First-principles data

## Σ31 (651)[-111] symmetric tilt grain boundary in bcc Mo
r2SCAN + Landauer transport results
remark: this method missed its lab check; may not be converged
specific resistance: 0.628 fΩ m²
1 − T̄ (T̄ = mean electron transmission probability): 42.4 %
areal Landauer conductance: 0.6751 ×10¹⁵ S/m²

## otherwise clean Si(001)-2×1 with one P atom occupying the closest equivalent top site that is not bonded to the site, reaction SiH2Cl* → SiH2* + Cl* (decomposition of an adsorbed fragment; the group's Cl moves to a surface Si atom that is three or more bonds from its site, and its Si atom bonds to a surface Si atom that is two bonds from its site) at the two atoms of one dimer (Si-SiH2Cl and Si-Cl), 2.36 nm² cell
HSE06-D3(BJ)//r2SCAN+rVV10 results
remark: r2SCAN+rVV10 missed its lab check on barriers; a state with two lone dangling bonds may have a lower, spin-polarized form; its electronic state is in doubt
reverse reaction barrier: 1.16 eV

## YAl3N4 (No. 8), ruthenium atom occupying an aluminum lattice site (RuAl), an ordered alloy, on the 2a site with 4 N neighbours at a mean 1.95 Å
r2SCAN with HSE06 band edges results
zero-phonon energy for hole capture at a centre of charge 0: 2.02 eV
relaxation energy for hole capture in charge state 0: 0.70 eV
average phonon energy ⟨ħω⟩ for hole trapping at a defect of charge 0: 63 meV
lower-bound Huang-Rhys factor for capture of a hole by the defect with charge 0: 11.0
crossing-point barrier for nonradiative multiphonon hole capture by the center in charge state 0: 0.63 eV
luminescence band width at 300 K for capture of a hole by the defect with charge 0: 0.54 eV

## the gas-phase ligand exchange PtCl2(CO)2 + SiH3N(CH3)2 → Pt(N(CH3)2)Cl(CO)2 + SiH3Cl
transition-state theory with Eckart tunneling on r2SCAN-D4//ωB97X-D3(BJ) results
remark: not checked against measurements
common logarithm of the high-pressure limiting rate coefficient in cm³ molecule⁻¹ s⁻¹ at 100 °C: -23.6
common logarithm of the high-pressure limiting rate coefficient in cm³ molecule⁻¹ s⁻¹ at 200 °C: -22.1
common logarithm of the high-pressure limiting rate coefficient in cm³ molecule⁻¹ s⁻¹ at 300 °C: -21.1
common logarithm of the high-pressure limiting rate coefficient in cm³ molecule⁻¹ s⁻¹ at 400 °C: -20.4

## amorphous MoO3 with 4.1 OH per nm² (a model of molybdenum's native oxide), reaction O-H* + Hf(NEtMe)4 → O-Hf(NEtMe)3* + HNEtMe (Hf(NEtMe)4 = tetrakis(ethylmethylamido)hafnium), 1.46 nm² cell, gas at 10 Pa
transition-state theory on optB88-vdW//r2SCAN+rVV10 results
remark: r2SCAN+rVV10 missed its lab check on sticking probabilities; an upper limit; no saddle was found; one patch of a glass that a learned potential made
decadic logarithm of the reaction probability per incident molecule at 250 °C: 0.0

## clean (110) surface of NiAl, reaction Hf(NMe2)4 → Hf(NMe2)3* + NMe2* (Hf(NMe2)4 = tetrakis(dimethylamido)hafnium) at a full inhibitor layer of aniline (bound by aniline → C6H6N* + ½ H2; 4.3 per nm²), 0.92 nm² cell
r2SCAN+rVV10 results
remark: not checked against measurements; from a constrained structure, not a true saddle; its electronic state is in doubt; the inhibitors move aside, over an unknown barrier
ETS − E(separated reactants): 3.84 eV
activation energy Ea referenced to the adsorbed state: 4.61 eV
transition-state destabilization by the inhibitor (positive if raised), inhibited minus uninhibited surface at their respective best sites: 5.59 eV

## gaseous SiHBr2, name: dibromosilyl radical
binary-encounter-Bethe (BEB) theory on Hartree-Fock orbitals with an ωB97M-V threshold results
remark: not checked against measurements
peak total electron-impact ionisation cross-section: 11.3 Å²
electron energy at the ionization cross section maximum: 60 eV

## reduced-density amorphous InGaZnO4 (ρ = 4.75 g cm⁻³), O atom (bonded to 2 In and 1 Ga at 1.84 to 2.21 Å), defect-free, quenched sample 6
r2SCAN with semicore states results
remark: such values missed their lab check; a learned potential made the glass
NQCC C_Q for ¹⁷O: 6.23 MHz

## surface reaction HCO* → CO* + H* on the Ni-terminated δ-Ni2Si(100) surface (axes b < a < c)
harmonic transition-state theory on RPBE//rev-vdW-DF2 results
log10(k1/s⁻¹), forward step, T = 200 °C: 7.6
log10(k1/s⁻¹), forward step, T = 300 °C: 8.7
log10(k1/s⁻¹), forward step, T = 400 °C: 9.5
log10 of the reverse reaction rate per site in s⁻¹ at unit coverages and 300 °C: -1.8

## La,Si-codoped polar orthorhombic (Pca2_1) Hf0.5Zr0.5O2 with La on 12.5% and Si on 6.25% of the cation sites and compensating vacancies on 3.12% of the O sites, stress-free, one quasi-random Hf13Zr13La4Si2O62 cell, single domain, axis 1 the long one and 3 along the polarization as counted from fluorite
DFT-LDA results
remark: not checked against measurements; functionals disagree widely
piezoelectric coefficient d33: 5.0 pm/V
effective thin-film piezoelectric constant d33,f, clamped in plane, along c: 2.88 pm/V

## 3C-SiC (F-43m), Nb on C's site, charge +1, Nb relaxed off the site, no free-carrier scattering
PBEsol (partly with r2SCAN force constants) + T-matrix and Boltzmann transport results
remark: the same calculation in r2SCAN missed its lab check on dopants that give free carriers; the defect's scattering is probably a little low; may not be converged in the phonon mesh; rough, as it's largely extrapolated to long waves; from a small supercell, whose images affect the defect strongly
lattice thermal conductivity (LTC) with 1 × 10^21 defects/cm^3 at T = 300 K: 50.4 W/mK

## substrate-free ZrO2 film 2 cation layers thick, cut parallel to the (111) plane of the monoclinic P21/c crystal, in-plane lattice relaxed, with areas as cut, bare
one-shot HSE06 on r2SCAN+rVV10 orbitals and geometries results
remark: not checked against measurements; the film left that phase as it relaxed, and what it became depends on the search
slab energy in excess of the bulk crystal divided by the total area of both surfaces: 0.811 J/m2
energy difference E − Em (m: bulk monoclinic P21/c phase): 625.3 meV per cation